Simulation summary

crystal & system & method & remark & result \\
\hline
amorphous InGaZnO_x (In/Ga/Zn molar ratio 2/1/3) & Zn atom (neighbours O at 1.95, 1.96 and 2.00 Å; H at 1.66 Å; nearest metal Zn at 2.76 Å; 1.66 Å from the defect) at an O vacancy holding one H (charge +1; as H on metal; the missing O was bonded to 1 Ga and 3 Zn; nearest metals Zn at 1.8 Å, Zn at 2.0 Å, Zn at 2.3 Å, Ga at 2.9 Å and Zn at 3.4 Å) & r²SCAN ΔSCF & not checked against measurements; a learned potential made the glass; without the cell's charged background, about 0.2 eV higher per unit of positive charge & ΔBE(Zn 2p) relative to the Zn mean in the defect-free film -0.21 eV \\
amorphous InGaZnO_x (In/Ga/Zn molar ratio 1/3/6) & Zn atom (with a share of the trapped electrons; neighbours O at 2.02, 2.03 and 2.05 Å; nearest metal Zn at 2.43 Å; 2.4 Å from the defect) at an O vacancy (charge 0; the missing O was bonded to 1 Ga and 3 Zn; nearest metals Zn at 1.5 Å, Ga at 2.2 Å, Zn at 2.4 Å, Zn at 2.6 Å and Ga at 3.1 Å) & r²SCAN ΔSCF & not checked against measurements; a learned potential made the glass; it may ionize in a larger cell & ΔBE(Zn 2p) relative to the Zn mean in the defect-free film -0.28 eV \\
amorphous InZnO_x (In/Zn = 1/3) & Zn atom (with a share of the trapped electrons; neighbours O at 2.01, 2.02 and 2.04 Å; nearest metal Zn at 2.45 Å; 3.51 Å from the defect) at interstitial H (charge -1; as a hydroxyl; nearest metals Zn at 2.5 Å, Zn at 2.6 Å, Zn at 2.7 Å, Zn at 2.7 Å and Zn at 2.8 Å) & LAK ΔSCF on r²SCAN geometries & not checked against measurements; a learned potential made the glass; it may ionize in a larger cell; metals trap two of the electrons, and in HSE06 such forms are almost never as stable as charge +1; includes a lasting rearrangement of the glass; without the cell's charged background, about 0.2 eV higher per unit of positive charge & ΔBE(Zn 2p) relative to the Zn mean in the defect-free film 0.10 eV \\
amorphous GaZnO_x (Ga/Zn = 1/2) & Zn atom (with a share of the trapped electrons; neighbours O at 1.94 and 1.97 Å; nearest metal Zn at 2.37 Å; 2.89 Å from the defect) at interstitial H (charge -1; as a hydroxyl; nearest metals Ga at 2.4 Å, Zn at 2.4 Å, Zn at 2.5 Å, Zn at 2.6 Å and Zn at 2.7 Å) & HSE06 ΔSCF on r²SCAN geometries & not checked against measurements; a learned potential made the glass; metals trap two of the electrons, and in HSE06 such forms are almost never as stable as charge +1; without the cell's charged background, about 0.2 eV higher per unit of positive charge & ΔBE(Zn 2p) relative to the Zn mean in the defect-free film -0.17 eV \\
a-Al$_2$O$_3$ on a-In$_3$GaZn$_2$O$_8$ & Zn atom (bonded to 4 O at 1.87 to 2.01 Å; 2.2 Å from the defect's centre; 2.6 Å into the amorphous In3GaZn2O8 from the interface) at an O vacancy (charge +2; 1.1 Å into the amorphous In3GaZn2O8 from the interface) in a stack & r²SCAN ΔSCF on HSE06 geometries & atoms' shifts narrowly missed their lab check; one small model of the interface; includes a wider rearrangement of the stack & ΔBE(Zn 2p) vs. the interior mean of defect-free amorphous In$_3$GaZn$_2$O$_8$ 0.74 eV \\
InGaZnO$_4$ (amorphous) & Zn atom (with a share of the trapped electrons; neighbours O at 1.98, 2.01 and 2.10 Å; nearest metal Ga at 2.50 Å; 1.64 Å from the defect) at an O vacancy with one H 2.2 Å away (charge -1; as H on metal; the missing O was bonded to 1 Ga and 2 Zn; the metals nearest to the vacant site are Zn at 1.6 Å, Ga at 1.7 Å, Zn at 1.7 Å, Zn at 2.7 Å and Zn at 3.3 Å) & r²SCAN ΔSCF & not checked against measurements; a learned potential made the glass; it may ionize in a larger cell; metals trap two of the electrons, and in HSE06 such forms are almost never as stable as charge +1; without the cell's charged background, about 0.2 eV higher per unit of positive charge & ΔBE(Zn 2p) relative to the Zn mean in the defect-free film 0.09 eV \\
amorphous InGaZnO_x (In/Ga/Zn molar ratio 2/1/2) & Zn atom (neighbours O at 1.88, 1.92, 2.00 and 2.06 Å; nearest metal Zn at 3.00 Å; 3.07 Å from the defect) at interstitial H (charge +1; as a hydroxyl; nearest metals Zn at 2.3 Å, Ga at 2.5 Å, Zn at 2.5 Å, In at 2.7 Å and Ga at 2.9 Å) & HSE06 ΔSCF on r²SCAN geometries & not checked against measurements; a learned potential made the glass; without the cell's charged background, about 0.2 eV higher per unit of positive charge & ΔBE(Zn 2p) relative to the Zn mean in the defect-free film -0.13 eV \\
amorphous In-Zn oxide (In:Zn = 1:1) & Zn atom (neighbours O at 1.98, 1.99 and 2.01 Å; H at 1.61 Å; nearest metal Zn at 2.92 Å; 1.61 Å from the defect) at interstitial H (charge -1; as H on metal; nearest metals Zn at 1.6 Å, In at 2.0 Å, In at 2.7 Å, Zn at 2.7 Å and Zn at 2.8 Å) & HSE06 ΔSCF on r²SCAN geometries & not checked against measurements; a learned potential made the glass; usually not the lowest form at this charge; includes a lasting rearrangement of the glass; without the cell's charged background, about 0.2 eV higher per unit of positive charge & ΔBE(Zn 2p) relative to the Zn mean in the defect-free film 0.30 eV \\
amorphous GaZnO_x (Ga/Zn = 5/1) & Zn atom (neighbours O at 2.01, 2.03, 2.06, 2.15 and 2.38 Å; nearest metal Zn at 2.98 Å), defect-free, quenched sample 6 & r²SCAN ΔSCF & not checked against measurements; a learned potential made the glass & ΔBE(Zn 2p) relative to the Zn mean in the defect-free film 0.02 eV \\
amorphous InGaZnO_x (In/Ga/Zn molar ratio 5/1/6) & Zn atom (with a share of the trapped electrons; neighbours O at 1.87, 2.04 and 2.10 Å; nearest metal In at 2.52 Å; 3.88 Å from the defect) at interstitial H (charge -1; as a hydroxyl; nearest metals Zn at 2.3 Å, Zn at 2.6 Å, In at 2.7 Å, In at 2.9 Å and In at 2.9 Å) & HSE06 ΔSCF on r²SCAN geometries & not checked against measurements; a learned potential made the glass; it may ionize in a larger cell; metals trap two of the electrons, and in HSE06 such forms are almost never as stable as charge +1; includes a lasting rearrangement of the glass; without the cell's charged background, about 0.2 eV higher per unit of positive charge & ΔBE(Zn 2p) relative to the Zn mean in the defect-free film -0.10 eV \\
amorphous In-Ga-Zn oxide (In:Ga:Zn = 1:1:2) & Zn atom (neighbours O at 1.87, 1.87 and 1.92 Å; nearest metal Zn at 2.83 Å; 2.45 Å from the defect) at an O vacancy (charge +2; the missing O was bonded to 2 In, 1 Ga and 1 Zn; nearest metals In at 2.3 Å, Zn at 2.5 Å, Ga at 2.8 Å, In at 2.8 Å and Ga at 3.0 Å) & LAK ΔSCF on r²SCAN geometries & not checked against measurements; a learned potential made the glass; without the cell's charged background, about 0.2 eV higher per unit of positive charge & ΔBE(Zn 2p) relative to the Zn mean in the defect-free film 1.00 eV \\
amorphous Ga-Zn oxide (Ga:Zn = 1:5) & Zn atom (with a share of the trapped electrons; neighbours O at 2.02, 2.03 and 2.11 Å; nearest metal Zn at 2.51 Å; 1.54 Å from the defect) at an O vacancy (charge 0; the missing O was bonded to 1 Ga and 3 Zn; nearest metals Zn at 1.5 Å, Zn at 1.6 Å, Zn at 1.6 Å, Ga at 2.6 Å and Zn at 3.2 Å) & LAK ΔSCF on r²SCAN geometries & not checked against measurements; a learned potential made the glass & ΔBE(Zn 2p) relative to the Zn mean in the defect-free film 0.04 eV \\
amorphous InGaZnO_x (In/Ga/Zn molar ratio 2/2/1) & metal atom (of those within 4 Å) whose 1s level changes most at interstitial H (charge +1) & r²SCAN ΔSCF & not checked against measurements; a learned potential made the glass; without the cell's charged background, about 0.2 eV higher per unit of positive charge; some sites include a lasting rearrangement of the glass & highest Zn 2p core-level shift among 11 Zn sites, relative to the mean Zn 2p binding energy of the defect-free film 0.68 eV \\
amorphous In-Zn oxide (In:Zn = 1:5) & Zn atom (with a share of the trapped electrons; neighbours O at 1.93, 2.00 and 2.05 Å; nearest metal Zn at 2.43 Å; 4.16 Å from the defect) at interstitial H (charge -1; as a hydroxyl; nearest metals Zn at 2.4 Å, Zn at 2.4 Å, Zn at 2.5 Å, Zn at 2.6 Å and Zn at 2.6 Å) & HSE06 ΔSCF on r²SCAN geometries & not checked against measurements; a learned potential made the glass; it may ionize in a larger cell; metals trap two of the electrons, and in HSE06 such forms are almost never as stable as charge +1; includes a lasting rearrangement of the glass; without the cell's charged background, about 0.2 eV higher per unit of positive charge & ΔBE(Zn 2p) relative to the Zn mean in the defect-free film -0.28 eV \\
amorphous Ga-Zn oxide (Ga:Zn = 1:1) & Zn atom (with a share of the trapped electrons; neighbours O at 1.96, 2.08 and 2.09 Å; nearest metal Zn at 2.39 Å; 1.78 Å from the defect) at an O vacancy holding one H (charge -1; as H on metal; the missing O was bonded to 1 Ga and 3 Zn; nearest metals Zn at 1.7 Å, Ga at 1.7 Å, Zn at 1.8 Å, Zn at 2.1 Å and Zn at 3.7 Å) & HSE06 ΔSCF on r²SCAN geometries & not checked against measurements; a learned potential made the glass; it may ionize in a larger cell; metals trap two of the electrons; without the cell's charged background, about 0.2 eV higher per unit of positive charge & ΔBE(Zn 2p) relative to the Zn mean in the defect-free film -0.81 eV \\
a-HfO$_2$ on a-InGaZn$_4$O$_7$ & Zn atom (bonded to 4 O at 1.91 to 2.07 Å; 2.3 Å from the defect's centre; 1.5 Å into the amorphous HfO2 from the interface) at an O vacancy (charge +2; 3.1 Å into the amorphous HfO2 from the interface) in a stack & HSE06 ΔSCF & atoms' shifts narrowly missed their lab check; one small model of the interface; includes a wider rearrangement of the stack; includes this model's interface dipole & ΔBE(Zn 2p) vs. the interior mean of defect-free amorphous InGaZn$_4$O$_7$ 0.26 eV \\
zinc-blende ZnSe & selenium–zinc divacancy ($\mathrm{Va_{Se}}$–$\mathrm{Va_{Zn}}$), charge -2, atom: Zn with 3 Se at 2.55 to 2.61 Å and 2 Zn at 2.89 Å, 1.8 Å from the defect & PBEsol ΔSCF on r²SCAN geometries & such values missed their lab check, which had only other elements & E$_B$(Zn 2p) − E$_B$(Zn 2p, perfect crystal) -0.55 eV \\
amorphous InZnO_x (In/Zn = 1/2) & Zn atom (neighbours O at 1.95, 1.98, 2.03, 2.10 and 2.46 Å; nearest metal Zn at 2.70 Å), defect-free, quenched sample 3 & HSE06 ΔSCF on r²SCAN geometries & not checked against measurements; a learned potential made the glass & ΔBE(Zn 2p) relative to the Zn mean in the defect-free film 0.02 eV \\
zinc-blende ZnS & silver on the zinc site, charge -1, atom: Zn with 4 S at 2.28 to 2.35 Å, 3.8 Å from the defect & r²SCAN ΔSCF & such values missed their lab check, which had only other elements & E$_B$(Zn 2p) − E$_B$(Zn 2p, perfect crystal) -0.48 eV; initial-state Zn 2p binding-energy shift with respect to the pristine crystal -0.46 eV; screening contribution to the Zn 2p binding-energy shift with respect to the pristine crystal -0.02 eV \\
amorphous InGaZnO_x (In/Ga/Zn molar ratio 1/3/2) & Zn atom (neighbours O at 1.98, 1.99, 2.01 and 2.18 Å; nearest metal Ga at 2.88 Å), defect-free, quenched sample 8 & r²SCAN ΔSCF & not checked against measurements; a learned potential made the glass & ΔBE(Zn 2p) relative to the Zn mean in the defect-free film 0.30 eV \\
amorphous InZnO_x (In/Zn = 2/1) & Zn atom (with a share of the trapped electrons; neighbours O at 1.98, 1.98 and 2.18 Å; nearest metal In at 2.58 Å; 1.77 Å from the defect) at an O vacancy (charge 0; the missing O was bonded to 3 In and 1 Zn; nearest metals Zn at 1.8 Å, In at 1.8 Å, In at 2.5 Å, In at 2.7 Å and Zn at 3.8 Å) & HSE06 ΔSCF on r²SCAN geometries & not checked against measurements; a learned potential made the glass & ΔBE(Zn 2p) relative to the Zn mean in the defect-free film 0.05 eV \\